{"formula": "Mg2SnZnO4", "sg": "Cmmm", "xc": "DFT (r2SCAN)", "remark": "doubtful: the cell and its end members may not have kept one structure", "energy of mixing from Mg3ZnO4 and Sn3ZnO4 in the Cmmm structure [meV/atom]": 187.9}